{"compound": "clean Ru(0001)", "system": "tetrakis(dimethylamido)hafnium adsorbed on a full inhibitor layer of aniline (bound by aniline → C6H6N* + ½ H2; 1.9 per nm²), less one molecule per cell,, lateral cell area: 1.57 nm²", "method": "transition-state theory on r2SCAN+rVV10", "remark": "not checked against measurements; with estimated vibrations", "Arrhenius desorption activation energy of the intact molecule at 250 °C [eV]": 3.16, "log₁₀ of the Arrhenius prefactor for desorption of the intact molecule, in s⁻¹, at 250 °C": 23.6, "log10 k_des (k_des in s⁻¹) for desorption of the intact molecule at 150 °C": -14.1, "log10 k_des (k_des in s⁻¹) for desorption of the intact molecule at 250 °C": -6.9, "log10 k_des (k_des in s⁻¹) for desorption of the intact molecule at 350 °C": -2.0}
{"compound": "methylated amorphous SiO2 (a model of SiOCH), with 2.8 Si-CH3 and 1.4 OH per nm²", "system": "HfCl4 adsorbed on a full inhibitor layer of butylphosphonic acid (bound by BuPO3H2 + OH* → PC4H10O3* + H2O; 0.7 per nm²), 1.45 nm² cell", "method": "transition-state theory on ωB97M-V//r2SCAN+rVV10", "remark": "not checked against measurements; one patch of a glass that a learned potential made; the slab may have a lower form; with estimated vibrations", "Arrhenius desorption activation energy of the intact molecule at 250 °C [eV]": 1.79, "log10 k_des (k_des in s⁻¹) for desorption of the intact molecule at 150 °C": -3.8, "log10 k_des (k_des in s⁻¹) for desorption of the intact molecule at 250 °C": 0.2, "log10 k_des (k_des in s⁻¹) for desorption of the intact molecule at 350 °C": 3.0}
{"compound": "clean Mo(110)", "system": "MoOF4 adsorbed on a full inhibitor layer of butanethiol (bound by BuSH → C4H9S* + ½ H2; 5.9 per nm²), lateral cell area: 1.54 nm²", "method": "transition-state theory on optB88-vdW//r2SCAN+rVV10", "remark": "not checked against measurements; it binds more strongly between the inhibitors; rates may be too high at low temperature; the adsorbed precursor is ionized, so this holds only at about one per cell; with estimated vibrations", "Arrhenius desorption activation energy of the intact molecule at 400 °C [eV]": 1.05, "log10 k_des (k_des in s⁻¹) for desorption of the intact molecule at 250 °C": 5.8, "log10 k_des (k_des in s⁻¹) for desorption of the intact molecule at 400 °C": 8.1, "log10 k_des (k_des in s⁻¹) for desorption of the intact molecule at 550 °C": 9.5}
{"compound": "amorphous HfO₂ surface bearing 6.7 OH groups per nm²", "system": "chlorotrimethylsilane adsorbed, lateral cell area: 1.19 nm²", "method": "transition-state theory on rev-vdW-DF2//r2SCAN+rVV10", "remark": "not checked against measurements; one patch of a glass that a learned potential made", "Arrhenius desorption activation energy of the intact molecule at 250 °C [eV]": 0.61, "log10 k_des (k_des in s⁻¹) for desorption of the intact molecule at 150 °C": 9.1, "log10 k_des (k_des in s⁻¹) for desorption of the intact molecule at 250 °C": 10.5, "log10 k_des (k_des in s⁻¹) for desorption of the intact molecule at 350 °C": 11.4, "log10 k_des (k_des in s⁻¹) for desorption of the intact molecule at 450 °C": 12.0}